First-principles data

Crystal  Space group  System  Functional  Remark  Result
unimolecular decomposition of the free BF2(OH2) cation to F + BF(OH2)⁺  -  -  ωB97M-V//ωB97X-D3(BJ)  not checked against measurements  fragmentation energy at 0 K 7.36 eV
gas-phase electron-impact dissociative ionization e + InCl(NH2) → In(NH2)⁺ + Cl + 2e  -  -  CCSD(T)//ωB97X-D3(BJ)  not checked against measurements  thermochemical threshold at 0 K 10.11 eV
surface reaction HF(ads) → F(ads) + H(ads) on Si-terminated Mo5Si3(110)  -  -  RPBE//rev-vdW-DF2  -  reaction barrier measured from the adsorbed reactant 0.56 eV; transition-state energy relative to the gas-phase reactant 0.50 eV
indium zinc oxide (amorphous, 1 In per 5 Zn)  -  O atom (bonded to 1 In and 3 Zn; 2.73 Å from the defect) at an O vacancy holding two H (charge 0; as two H on metals; the missing O was bonded to 3 In; nearest metals In at 2.0 Å, In at 2.3 Å, In at 2.8 Å, Zn at 3.5 Å and Zn at 3.6 Å)  HSE06 on r2SCAN geometries  such values missed their lab check; a learned potential made the glass  ¹⁷O QCC (C_Q) 3.51 MHz
NaAuSn  Pnma, orthorhombic  r2SCAN structure, axes b < a < c  r2SCAN + Boltzmann transport with a constant mean free path  not checked against measurements  transverse orbital magnetoresistance Δρ/ρ at Bλ = 100 T nm (averaged over three axes) 1.3 %; transverse orbital magnetoresistance Δρ/ρ at Bλ = 1000 T nm (averaged over three axes) 37 %; longitudinal orbital magnetoresistance Δρ/ρ at Bℓ = 100 T nm, averaged over three axes 0.60 %; longitudinal orbital magnetoresistance Δρ/ρ at Bℓ = 1000 T nm, averaged over three axes 11 %
AlH(CH3)2* on Al-terminated θ-CuAl2(001)  -  -  optB88-vdW//rev-vdW-DF2  the same calculation in rev-vdW-DF2 missed its lab check on binding energies  Gibbs adsorption energy within the harmonic approximation at 200 °C and 10 Pa -0.27 eV; Gibbs adsorption energy within the harmonic approximation at 300 °C and 10 Pa -0.01 eV; Gibbs adsorption energy within the harmonic approximation at 400 °C and 10 Pa 0.24 eV
free-standing fluorite-type CeO2 (Fm-3m) nanosheet with (110) faces and 5 cation layers  -  bare  one-shot HSE06 on r2SCAN+rVV10 orbitals and geometries  this method missed its lab check; the k-mesh can miss a band edge  ionization energy from the bulk VBM averaged over both surfaces 6.01 eV
the gas-phase dissociative electron attachment e⁻ + RhCp(CO)(SMe2) → Rh(CO)(SMe2)⁻ + Cp  -  -  B2GP-PLYP-D3(BJ)//ωB97X-D3(BJ)  not checked against measurements  thermochemical threshold at 0 K 2.26 eV
pair of neutral Zr and Tl atoms in vacuum  -  lowest electronic state found, classical scattering by the repulsive part of the potential, by centre-of-mass energy  scalar-relativistic LDA  not checked against measurements  momentum-transfer cross section at 100 eV 5.55 Å²; momentum-transfer cross section at 300 eV 3.55 Å²; momentum-transfer cross section at 1000 eV 2.04 Å²; momentum-transfer cross section at 3000 eV 1.13 Å²
beta-Ga2O3  C2/m  As on O's site, threefold (two tetrahedral Ga neighbors) O site, charge +1, no free-carrier scattering, 1e20 defects/cm³  HSE06 (partly with r2SCAN force constants) + T-matrix and Boltzmann transport  the same calculation in r2SCAN missed its lab check on dopants that give free carriers; the longest shear waves are probably too slow  mean inverse phonon lifetime at 1 THz from the defect mass difference alone 0.057 ns⁻¹
underdense amorphous InGaZnO4 of density 5.53 g/cm³  -  In atom (neighbours O at 2.05, 2.09, 2.11, 2.15 and 2.49 Å; nearest metal Ga at 3.04 Å; 3.69 Å from the defect) at an O vacancy holding one H (charge 0; as H on metal; the missing O was bonded to 2 In and 1 Zn; nearest metals Zn at 1.9 Å, In at 2.2 Å, In at 2.2 Å, In at 3.2 Å and Zn at 3.2 Å)  HSE06 on r2SCAN geometries  not checked against measurements; a learned potential made the glass; it may ionize in a larger cell; this method's Ga and In couplings were 30 to 70% too small in two measured radicals; the isotropic part lacks core polarization; this form is never the stable one in HSE06  ¹¹⁵In hyperfine tensor average (A_xx + A_yy + A_zz)/3 55.4 MHz; principal value of A(¹¹⁵In) with the smallest magnitude 53.9 MHz; A_mid(¹¹⁵In) (hyperfine principal value of intermediate magnitude) 54.2 MHz; largest-magnitude eigenvalue of the In-115 hyperfine matrix 58.1 MHz
c-[C(CHC)CCCHCH]* → CCHCHC(C)CHC* on Ru(0001)  -  -  r2SCAN+rVV10//rev-vdW-DF2  not checked against measurements  reaction energy E_rxn, non-interacting separate adsorbates -0.90 eV
the aqueous cleavage of the Si-O bond of Si(OH)2-O in the ring Si(OH)2O(Si(OH)2O)3 (a cluster model of SiO2) by water (helped by H3PO4)  -  3 further explicit waters, etchant at 1 mol/L, associative path  ωB97M-V/SMD//B3LYP-D4  this method missed its lab check  gas-phase electronic contribution to ΔG‡ at 25 °C 91.6 kJ mol⁻¹; solvation contribution to the Gibbs free energy of activation (implicit solvent, 25 °C) -23.9 kJ mol⁻¹; ZPE contribution to ΔG‡ at 25 °C -0.9 kJ mol⁻¹; thermal enthalpy correction to ΔG‡ (excluding ZPE) at 25 °C -5.9 kJ mol⁻¹; entropic component of the activation free energy (−TΔS, 25 °C) 14.6 kJ mol⁻¹
amorphous Al2O3 surface at a coverage of 7.2 OH per nm²  -  surface O atom (bonded to H and Al, and to Al of the adsorbate; level with the adsorbate-free surface's top heavy atom) beside intact adsorbed Al(NMe2)3, coverage 0.90 per nm²  r2SCAN ΔSCF on r2SCAN+rVV10 geometries  its lab check passed, but had no case like this; one small patch, and a learned potential made the glass; the surface is metastable, as it has a lower form; at best metastable, as a reacted form is lower; a bond of the surface opens  O 1s core-level binding energy (CLBE, from the surface's pre-adsorption vacuum level, aligned to one measured peak) 538.23 eV; O 1s binding energy shift relative to the substrate peak 2.20 eV; O 1s initial-state shift vs. the substrate line 1.43 eV; final-state contribution to the O 1s core-level shift relative to the substrate peak 0.77 eV
vitreous HfO2  -  one N2 molecule, at one cell's bottleneck, centred 1.68 Å from the nearest atom of the undisturbed glass, closest contact N to O 1.74 Å  r2SCAN on r2SCAN+rVV10 geometries  not checked against measurements; a learned potential made the glass; for the intact gas, which may also react with the glass; the gas reacts beyond the saddle; the gas is partly an ion, which semilocal DFT favours; a lower path may be missing  energy barrier for permeation from the gas phase to the highest saddle point on the most favourable path through the glass 5.22 eV; diffusion barrier (highest point on the lowest-barrier path through the glass, relative to the lowest-energy site) 4.34 eV
wet-etch step in which aqueous H3PO4 cleaves the Si-H bond on silicon (modeled as the cluster SiH(SiH3)2-H)  -  3 further explicit waters, etchant at 1 mol/L, direct path with no adduct  DLPNO-CCSD(T)/CBS//B3LYP-D4 plus ωB97M-V/SMD solvation  this method missed its lab check  complexation free energy at 25 °C (reactant complex minus separated reactants) 34.1 kJ mol⁻¹; free energy barrier measured from the isolated reactants at 25 °C for forming Si–O and breaking Si–H with 2 H transfers 127.9 kJ mol⁻¹; relative Gibbs energy of the post-reaction complex (25 °C, separated reactants as zero) -21.1 kJ mol⁻¹
SiHCl on the (211) surface of rhodium  -  -  r2SCAN+rVV10//rev-vdW-DF2  the same calculation in rev-vdW-DF2 missed its lab check; some starts fell apart, so it may be short-lived; the slab's lower magnetic state isn't used  ΔE_f (vs. SiH4(g), HCl(g), H2(g)) -3.40 eV
bare Co(0001)  -  surface Co atom (bonded to H and 9 Co, and to S of the adsorbate; 0.2 Å above the adsorbate-free surface's top heavy atom) beside reacted MeSH (split into CH3S (on Co) and H (on Co)), coverage 1.19 per nm²  r2SCAN on r2SCAN+rVV10 geometries  other products may be lower  ground-state q_Bader(Co) 0.17 e; Bader charge on core-ionised Co, counting the hole's positive charge 0.04 e; Co local magnetic moment (spin part, ground state) 1.67 μB; m_spin at the Co site (core hole present) 0.34 μB
Si–O scission in SiO2 by NH2OH(aq) (attacking atom: O, cluster model: Si(OSiH3)F2-OSiH3)  -  3 further explicit waters, etchant at 1 mol/L, associative path  r2SCAN-D4/SMD//B3LYP-D4  this method missed its lab check  Gibbs energy of the third reaction intermediate (adduct) minus the summed Gibbs energies of the individual reactants at 25 °C 37.5 kJ mol⁻¹; ΔG(INT4) vs. separated reactants (adduct, 25 °C) 36.0 kJ mol⁻¹; relative Gibbs energy of TS4 (Si-O bond breaking, 25 °C, separated reactants set to zero) 39.8 kJ mol⁻¹; relative Gibbs energy of the post-reaction complex (25 °C, separated reactants as zero) 11.2 kJ mol⁻¹
isolated Ru atom on suspended defect-free single-layer 2H-WSe2, strained 6% biaxially in tension  -  -  rev-vdW-DF2 on r2SCAN+rVV10 geometries  not checked against measurements; a trap on the path costs more to leave  penetration barrier through the sheet from the landing site 0.06 eV
Cu(111) (clean surface)  -  reaction MoO2Cl2 → MoO2Cl* + Cl* at a full inhibitor layer of acetylacetone (enol) (bound by Hacac → C5H7O2* + ½ H2; 2.7 per nm²), less one molecule per cell,, 1.48 nm² cell, gas at 10 Pa  transition-state theory on rev-vdW-DF2//r2SCAN+rVV10  not checked against measurements; from a constrained structure, not a true saddle; the inhibitors move aside, over an unknown barrier; the product can fall back, so it assumes a further step that takes 1 s; with estimated vibrations  log₁₀ of the net reaction rate per surface site (s⁻¹) at 250 °C, side reactions ignored 2.7; log₁₀ of the net reaction rate per surface site (s⁻¹) at 400 °C, side reactions ignored -0.7; log₁₀ of the net reaction rate per surface site (s⁻¹) at 550 °C, side reactions ignored -2.9
Sn at the coincidence interface of Mo(110) with O-terminated α-quartz SiO2(0001)  -  one solute atom per 1.19 nm², matched at 17:6 surface cells, rotated by 4.7°, SiO2 strained by -0.9% and -4.3%  GGA-PBEsol  not checked against measurements; an idealized interface, with no sites tried inside the SiO2; the partner has distorted  lowest segregation energy, referenced to a substitutional site in bulk Mo (negative values favour segregation) -0.89 eV
dissociative electron capture by gaseous TiF2Cl2 to give TiFCl2⁻ and atomic fluorine  -  -  PBE0-D3(BJ)//ωB97X-D3(BJ)  not checked against measurements  thermochemical threshold at 0 K 3.63 eV
a shorted capacitor of wurtzite GaN (0001) between C-ended TiC(111) electrodes  -  8 cation planes thick, rock-salt TiC strained to fit the film, single domain, at the interface that the polarization points away from  r2SCAN+rVV10  not checked against measurements; an interface reacted  interface distance d from the film's terminal cations to the electrode's first atomic layer 0.89 Å; Δz_buckling (first electrode layer) 0.00 Å; σ_Bader (electrode half next to the interface) 7.38 e/nm²; average atoms-in-molecules (AIM) charge q(N) of the film's outermost nitrogen -1.48 e; largest outward offset of the film's N from its terminal cation layer 2.22 Å
Zn(C2H5)(acac)* on Ir(111)  -  acac: acetylacetonate  RPBE//rev-vdW-DF2  the same calculation in rev-vdW-DF2 missed its lab check  energy of adsorption (negative = exothermic) -0.04 eV; ΔE_f [Zn(s), CH4(g), H2O(g), H2(g) reference] 7.75 eV
the Σ57 (774)[1-10] symmetric tilt grain boundary in bcc Mo  -  -  LAK + Landauer transport  the same calculation in r2SCAN missed its lab check  area-specific resistance 0.981 fΩ m²; average electron reflection coefficient 53.1 %; Landauer–Büttiker conductance per unit area 0.5411 ×10¹⁵ S/m²
Hf0.5Zr0.5O2:Ga (18.8 cat%) in the monoclinic P21/c phase with compensating V_O on 4.69% of sites  -  stress-free, one quasi-random Hf13Zr13Ga6O61 cell  HSE06 on r2SCAN+rVV10 geometries  not checked against measurements  E − E_Pca2_1 -89.2 meV per formula unit
aqueous cleavage of the Si-Si bond of SiH3-SiH3 (a cluster model of silicon) by water (helped by F⁻)  -  3 further explicit waters, etchant at 1 mol/L, direct path with no adduct  DLPNO-CCSD(T)/CBS//B3LYP-D4 plus ωB97M-V/SMD solvation  this method missed its lab check; the change with temperature is unreliable; rough, as its top isn't a saddle  common logarithm of the transition-state theory (TST) rate per bond per second in 1 molar etchant at 80 °C -4.4
the gas-phase ion-pair formation e⁻ + TiHCl → TiCl⁺ + H⁻ + e⁻  -  -  PBE0-D3(BJ)//ωB97X-D3(BJ)  not checked against measurements  thermochemical threshold at 0 K 9.12 eV
hydrogen-terminated Ge(110) surface  -  reaction H* + H* → H2(g) (recombinative desorption) at two top atoms that surface each other across a trough (Ge-H and Sn-H), 1.36 nm² cell  HSE06-D3(BJ)//r2SCAN+rVV10  not checked against measurements  overall reaction energy, products separated 1.44 eV; ΔE_r to the adsorbed product state, prior to desorption 1.36 eV; energy needed to release the adsorbed product into the gas phase 0.08 eV
otherwise H-terminated Si(110)  -  reaction SiCl2(g) → SiCl2* (addition to dangling bonds; the Si atom bridges the two sites) at two bonded surface atoms (bare Ge and bare Ge), 1.25 nm² cell  HSE06-D3(BJ)//r2SCAN+rVV10 with a CCSD(T) cluster correction  not checked against measurements  ΔE_rxn from the separated reactants to the product -1.87 eV
CH3CH2CH3 adsorbed on Si-terminated Mo3Si(110)  -  -  RPBE//rev-vdW-DF2  the same calculation in rev-vdW-DF2 missed its lab check  energy of adsorption (negative = exothermic) 0.20 eV; reaction energy of formation from gaseous CH4 and gaseous H2 1.81 eV